Computed values

ScMnPd6 (P4/mmm) / HSE06 / calculated band-gap energy 0.0 eV
ordered BeSnP1.5Sb0.5 (C2) / GW (G0W0 from HSE06) / calculated band-gap energy 1.2 eV
TaMo (Pm-3m), using the MoW cell parameters / HSE06 / calculated band-gap energy 0.0 eV
K2LiGaF6 (Fm-3m), at 10 GPa / HSE06 / calculated band-gap energy 9.7 eV
ordered Mg0.5Cd0.5S0.25Se0.75 (P3m1) / HSE12 / calculated band-gap energy 2.6 eV
PbCdSn2Se4 (Cmme) / r2SCAN / calculated band-gap energy 0.0 eV
Ag6HgGa (P4/mmm) / HISS / calculated band-gap energy 0.0 eV
C4Cl6 (C2/m) / HSE06+D3(BJ) / calculated band-gap energy 5.6 eV
ZnS (zinc monosulfide) (R3m), using the ZnSe cell parameters / revTPSS / calculated band-gap energy 1.7 eV [experiment: unstrained ZnS (phase not stated): band gap = 3.66 eV (direct, bulk)]
CsGdSeS (P2/m) / r2SCAN0 / calculated band-gap energy 3.4 eV
YCoZn4 (F-43m), 10 GPa / r2SCAN / calculated band-gap energy 0.4 eV
BeCaO2 (I-42d) / HSE06 / calculated band-gap energy 6.7 eV
BaHfPb2O6 (F-43m) / AM05 / calculated band-gap energy 2.3 eV
Ag5Te2Se (C2/c), (001) biaxial strain, ε = -2.4% / r2SCAN / calculated band-gap energy 0.0 eV
Nb2Ge3 (C2/m) / r2SCAN / calculated band-gap energy 0.0 eV
Sr4SbPBr2 (P2_1/m) / HSE06 / calculated band-gap energy 1.6 eV
La4GaSnGe4 (P4/m) / r2SCAN / calculated band-gap energy 0.0 eV
BaLaNiSbO6 (Cm), at 2 GPa / PBEsol+DMFT / calculated band-gap energy 3.7 eV
HfGeW2Si2 (Amm2) / HSE06 / calculated band-gap energy 0.0 eV
Pb2HfNbO6 (I4mm) / HSE12s+SOC / calculated band-gap energy 0.0 eV
SnGeTe3 (P-31m) / MGGAC / calculated band-gap energy 0.0 eV
C12H7NO3 (P-1), 3 GPa / HSE06+D3 / calculated band-gap energy 2.7 eV
LiCa4TaNb2O12 (I4/mmm) / HSE06 / calculated band-gap energy 4.0 eV
Ti2MoRh (Fm-3m) / WC / calculated band-gap energy 0.0 eV